Computed values

HSE06 run on cubic GaAs, S-vacancy pair (S_As–Vac_Ga), charge 0, spin 1, about Cs symmetry, nucleus: As with 4 Ga at 2.45 to 2.48 Å, 4.09 Å from the atom with the most spin, mean of 2 alike (remark: the ground state is unsure) finished: quadrupole coupling eQVzz/h of ⁷⁵As = 16.0 MHz, field-gradient asymmetry η = 0.43, net spin on the atom (in its Voronoi cell) = 0.044 electrons, net s spin on the atom (in its PAW sphere) = 0.001 electrons, net p spin on the atom (in its PAW sphere) = 0.026 electrons
CCSD(T)//ωB97X-D3(BJ) run on dissociative electron ionisation of an isolated CoI(CO)3 molecule into Co(CO)3⁺, atomic iodine and 2 outgoing electrons (remark: not checked against measurements; some of this molecule's thresholds have a large triples correction; a ground state's spin is unsure) finished: thermochemical threshold energy at 0 K = 9.68 eV
binary-encounter-Bethe (BEB) theory on G0W0 levels//ωB97X-D3(BJ) run on gaseous CF3CF2CHF2, name: 1,1,1,2,2,3,3-heptafluoropropane (remark: not checked against measurements) finished: total electron-impact ionization cross section at 15 eV = 0.0579 Å², total electron-impact ionization cross section at 20 eV = 1.18 Å², total electron-impact ionization cross section at 30 eV = 4.88 Å², total electron-impact ionization cross section at 50 eV = 9.41 Å², total electron-impact ionization cross section at 70 eV = 11.5 Å², total electron-impact ionization cross section at 100 eV = 12.5 Å²
r2SCAN+rVV10 run on tungsten cluster (n = 4) on a bare RuAl(110) substrate, adsorption only, no surface reaction (remark: this method missed its lab check; the slab's magnetism may be an artefact) finished: energy of the heaped or upright form less the flat-lying form = 1.20 eV
r2SCAN run on a-In–Ga–Zn–O with cation ratio In:Ga:Zn = 1:3:2, O atom (bonded to 2 Ga and 2 Zn; 3.25 Å from the defect) at an O vacancy holding one H (charge -1; as H on metal; the missing O was bonded to 2 Ga and 2 Zn; nearest metals Ga at 1.8 Å, Zn at 2.2 Å, Ga at 2.4 Å, Zn at 3.3 Å and Ga at 3.6 Å) (remark: such values missed their lab check; a learned potential made the glass; metals trap two of the electrons, and in HSE06 such forms are almost never as stable as charge +1) finished: quadrupole coupling C_Q of ¹⁷O = 1.92 MHz, field-gradient asymmetry η = 0.70
r2SCAN+rVV10//rev-vdW-DF2 run on reaction AlCpI* → Al(Cp)* + I* on Al/Cu-terminated θ-CuAl2(101) (remark: this method puts whole depositions too far uphill) finished: reaction energy (each species adsorbed separately) = -0.38 eV
r2SCAN run on (V_O + H) near the interface of amorphous SiO2 with overlying monoclinic HfO2(001), distance to interface 1 = 5.9 Å, in m-HfO2 (remark: one site in one model; includes a wider rearrangement of the stack; its depth differs with its charge; the same calculation in HSE06 missed its lab check) finished: transition level above valence band of monoclinic HfO2 (+1/-1) = 4.39 eV
r2SCAN ΔSCF run on monoclinic HfO2(010) with platinum(111) top and bottom electrodes, Hf atom (bonded to 6 O at 1.98 to 2.69 Å and 1 F at 2.13 Å; bonded to the added F; 3.0 Å into the monoclinic HfO2(010) from the electrode's outer plane) at interstitial F (1.9 Å into the monoclinic HfO2(010) from the electrode's outer plane) in a stack (remark: atoms' shifts narrowly missed their lab check; one small model of the interface; the shift's zero is unsure by a few tenths of an eV; the frozen core made Hf's shifts 21% too large in test molecules) finished: core-level Hf 4f binding-energy shift (relative to the mean line 3 to 5.5 Å from the metal in the monoclinic HfO2(010) without the defect) = -0.18 eV
HSE06 run on 3C-GaP, Zn-H pair (Zn_Ga–H_i), charge -1, spin 1/2, about Cs symmetry, nucleus: P with 4 Ga at 2.36 to 2.38 Å, 2.38 Å from the atom with the most spin (remark: this charge is never the stable one; the isotropic part lacks core polarization) finished: isotropic ³¹P hyperfine coupling a = 125 MHz, axial ³¹P hyperfine coupling b (A∥ = a + 2b) = 13.9 MHz
rev-vdW-DF2 run on CH3CHCHC* → CH2CHCHC* + H* on Pt(111) (remark: not checked against measurements) finished: reaction energy (each species adsorbed separately) = -0.05 eV
DD-PBE0 run on oxygen interstitial (O_i) in a-In-Ga-Zn-O with In:Ga:Zn = 4:2:3, averaged over sites (remark: a learned potential made the glass; not checked against measurements; it may sooner change its charge at some sites; a lower hop is often missed; the sites that gave a value needn't be typical) finished: lowest single-hop barrier (charge -2, the spare oxide ion moves on) = 0.64 eV
optB88-vdW on rev-vdW-DF2 geometries run on adsorbate-free β-phase Mo2N(001), ordered monolayer of the thiol C6H6S (R-SH → RS* + ½ H2, R = phenyl), areal density 3.69 nm⁻², 2-molecule supercell (remark: this kind of calculation missed its lab check; r2SCAN+rVV10's magnetism here may be an artefact; such changes were mostly too negative; noisy by about 0.05 eV; a ring has leant over, and binds through its carbons) finished: change in work function on coating = -0.88 eV
r2SCAN molecular dynamics run on surface obtained by adding 13.5 F atoms per nm² to pristine Si(100) with tilted dimers in p(2×2) order, one impact of a neutral 15 eV Ar atom, perpendicular incidence, target point 0.1 Å from the highest Si, line 1.30 Å from F lying 0.8 Å above the top and 1.50 Å from F lying 0.6 Å above the top, substrate at 0 K (remark: the total energy wasn't well conserved; one trajectory, not a mean) finished: kinetic energy of the atoms that stay (at the run's end, after 286 fs) = 5.58 eV, gain in potential energy (at the run's end, after 286 fs) = 6.21 eV, energy carried off by the damping that stands for the surrounding solid (at the run's end, after 286 fs) = 1.66 eV
r2SCAN+rVV10 run on a free-standing (112) film of 8 cation layers cut from tetragonal (P42/nmc) Hf0.5Zr0.5O2, indexed on a 3.6 × 3.6 × 5.2 Å cell, Hf and Zr in alternate planes, with 5 H2O taken up on each face per 37 Å² cell (remark: not checked against measurements; it may have no barrier to the lower form; only metastable) finished: polar displacement of the cations relative to the anions in the film's middle (in-plane magnitude) = 0.037 Å, polar displacement of the cations relative to the anions in the film's middle (out-of-plane magnitude) = 0.006 Å
a mean-field microkinetic model on r2SCAN+rVV10//rev-vdW-DF2 (worse than guessing on published processes) run on thermal ALD of RhAl on Al/Rh-terminated RhAl(110) from Rh(acac)(CO)2, then AlH(CH3)2, doses: 10 Pa for 2 s then 100 Pa for 10 s, with 5 s purges, acac: acetylacetonate (remark: this model missed its lab check; the model has no sink for the precursor's carbon, so any that stays limits growth; saturation is unsure, as dense layers rebuild the surface; the cycles deposit an excess of the co-reactant's metal, with solid C favoured; the co-reactant alone keeps depositing its own metal) finished: net Rh growth per cycle (300 °C) = 0.033 atoms/nm²
DD-PBE0 on HSE06 geometries run on ferroelectric orthorhombic HfO2, La-Si pair (La_Hf–Si_Hf), charge 0, spin 1/2, about C1 symmetry, nucleus: La with 8 O at 2.32 to 2.90 Å, part of the defect, 4.54 Å from the atom with the most spin (remark: a lower, rearranged state exists; the electron may be partly the host's own) finished: net spin on the atom (in its Voronoi cell) = 0.007 electrons
PBEsol run on antipolar orthorhombic Pbca HfO2 with a lanthanum cation fraction of 6.25% and a compensating oxygen-vacancy concentration of 1.56% of O sites, +3% biaxial strain relative to the polar phase's (001) plane, lowest-energy orientation for this phase, one Hf30La2O63 SQS cell (remark: not checked against measurements) finished: shortest edge of the pseudocubic cell = 4.908 Å, middle edge of the pseudocubic cell = 5.195 Å, longest edge of the pseudocubic cell = 5.417 Å
optB88-vdW on rev-vdW-DF2 geometries run on bare TiN(100), ordered monolayer of C6H6O (R-OH → RO* + ½ H2, R = phenyl) (remark: this kind of calculation missed its lab check; at one density or more, a ring has leant over, and binds through its carbons) finished: packing density with the lowest energy per molecule (out of 3.2, 3.74 and 4.48) = 3.20 molecules/nm²
rev-vdW-DF2 run on ring opening of adsorbed cyclo[CCHCHCHCH] to adsorbed CHCHCHCCH on the mixed Co/Si-terminated CoSi2(110) surface (remark: not checked against measurements) finished: reaction energy (each species adsorbed separately) = -0.42 eV
r2SCAN run on interstitial F at the tetragonal MoSi2(110)/Ru(0001) coincidence interface, one impurity atom per 1.24 nm², near-coincidence match of 7:19 surface cells, in-plane rotation 4.2°, misfit accommodated by straining the ruthenium 1.6% and 1.3% (remark: this method missed its lab check; an idealized interface, with no sites tried inside the Ru; the conductor would break within itself first) finished: Rice-Wang change in the work of separation per solute atom (negative if embrittling) (solute on the MoSi2 fracture surface) = -4.02 eV, change in the work of separation per area (solute on the MoSi2 fracture surface) = -0.52 J/m²
DD-PBE0 on HSE06 geometries run on wurtzite GaN (space group P63mc), Mn on Ga's site next to interstitial Li, charge +1, spin 2, about C1 symmetry, nucleus: Ga with 4 N at 1.93 to 1.99 Å, 3.06 Å from the atom with the most spin finished: quadrupole coupling eQVzz/h of ⁶⁹Ga = 13.5 MHz, net spin on the atom (in its Voronoi cell) = 0.007 electrons
r2SCAN+rVV10 run on a bilayer of GaSe-type Ga2SSe (Se-Ga-Ga-S from the bottom) on GaSe midway between AbbA BaaB and AbbA CbbC stacking, sites lettered from the bottom, anions in capitals, strained to a common lattice (remark: not checked against measurements) finished: energy relative to AbbA BaaB stacking = 14.31 meV per unit cell, interlayer spacing between the facing atomic planes = 3.436 Å, electrostatic potential step (vacuum above minus below) = -221.2 mV
RPBE run on titanium on Si sites in the tetragonal WSi2(110) / Ta-terminated WC-type TaN(0001) coincidence interface, one impurity atom per 0.71 nm², near-coincidence match of 4:9 surface cells, in-plane rotation 0.2°, misfit accommodated by straining TaN 3.1% and 2.3% (remark: the same calculation in r2SCAN missed its lab check; an idealized interface, with no sites tried inside the TaN; the conductor would break within itself first) finished: Rice-Wang change in the work of separation per solute atom (negative if embrittling) (solute on the TaN fracture surface) = 1.21 eV
HSE06 run on α-Al2O3 (space group R-3c), C on O's site next to Ga on Al's site, charge -1, spin 1/2, about C1 symmetry, nucleus: O with 4 Al at 1.86 to 1.94 Å, 2.87 Å from the atom with the most spin finished: net p spin on the atom (in its PAW sphere) = 0.010 electrons
G0W0@ωB97X-D3(BJ)//ωB97X-D3(BJ) run on gaseous EtCpH, name: 1-ethylcyclopentadiene (remark: not checked against measurements) finished: binding energy of occupied level 15 (counted from the highest, with levels of like energy grouped) = 20.5 eV, binding energy of occupied level 16 (counted from the highest, with levels of like energy grouped) = 22.3 eV, binding energy of occupied level 17 (counted from the highest, with levels of like energy grouped) = 24.6 eV, binding energy of occupied level 18 (counted from the highest, with levels of like energy grouped) = 26.5 eV
HISS + transition-state theory with a kT/h prefactor run on an O vacancy near the interface of amorphous Hf0.5Zr0.5O2 on amorphous SiO2, 1.2 Å into the amorphous Hf0.5Zr0.5O2 from interface 1, total charge 0, reaction: the O vacancy + H2 → 2 H on its cations (remark: one path at one site in one model; may include a change elsewhere in the stack; not checked against measurements) finished: log10 of the zero-point-corrected reverse rate per second (at 125 °C) = -13.7, log10 of the zero-point-corrected reverse rate per second (at 400 °C) = -2.6
HSE06 run on monoclinic ZrO2 (space group P21/c, no. 14), Ag replacing Zr (remark: less sure for a partly filled d or f shell; the host's gap may be too narrow) finished: transition level above valence band (+1/-1) = 1.38 eV, transition level below conduction band (+1/-1) = 3.91 eV
a mean-field microkinetic model on optB88-vdW//rev-vdW-DF2 (worse than guessing on published processes) run on thermal ALD of NiAl on Al/Ni-terminated NiAl(110) from Ni(dmap)2, then Al(CH3CH(CH2)CH3)3, doses: 10 Pa for 2 s then 100 Pa for 10 s, with 5 s purges, dmap: 1-dimethylamino-2-propoxide (remark: this model missed its lab check; growth from the precursor alone may be false; the model has no sink for the precursor's carbon, so any that stays limits growth; unlimited, CVD-like growth from an endless supply of gas, off the film's composition, with solid C favoured) finished: net Al growth per cycle (200 °C) = 0.00 atoms/nm², net Ni growth per cycle (200 °C) = 4.9 atoms/nm²
r2SCAN+rVV10//rev-vdW-DF2 run on reaction SiCl4* → SiCl3* + Cl* on Ni-terminated δ-Ni2Si(100) (axes b < a < c) precovered with 7.6 O per nm², 1.05 nm² of surface per periodic cell (remark: the same calculation in rev-vdW-DF2 missed its lab check on clean surfaces' barriers; the surface itself rearranges; the layer rearranges into a lower form than its reference; the layer has a lower arrangement that the search missed; counts from the reactant's rearranged layer; may include a further rebuilding of the surface) finished: activation barrier from the adsorbed reactant = 0.74 eV
rev-vdW-DF2 run on MoOF4(ads) → MoF4(ads) + O(ads) on Mo(110) at a CH3 precoverage of 7.1 nm⁻², 1.12 nm² of surface per periodic cell (remark: the layer rearranges into a higher form than its reference, and a lower one may exist) finished: Mo-O distance in the transition state (breaking bond) = 2.62 Å, magnitude of the transition state's imaginary frequency (rigid slab) = 67 cm-1, net Bader charge on the adsorbate in the transition state = -2.22 e, zero-point correction to the forward barrier = -0.01 eV
HSE06 run on an O vacancy near the interface of SiO2 on Si(001) (model 3), 5.7 Å into the amorphous SiO2 from interface 1, total charge 0, reaction: Si-Si + H2O → Si-OH + H-Si (remark: one path at one site in one model; not checked against measurements) finished: forward barrier = 1.24 eV, reverse barrier = 3.11 eV, reaction energy (final less initial state) = -1.87 eV
DD-RSH-CAM run on InAlP2 (space group P-4m2), Ir on Al's site (remark: a charge may not be stable) finished: highest stable charge = 2 e, lowest stable charge = -2 e